At the DFT-r2SCAN level, Ge at the Σ5 (310)[001] symmetric tilt grain boundary in fcc Rh (substituting on the most compressed Rh site, one solute atom per 0.91 nm²) (remark: this method missed its lab check) shows an E_seg vs. substitutional solute in bulk Rh (E_seg < 0: segregation favored) of -0.05 eV.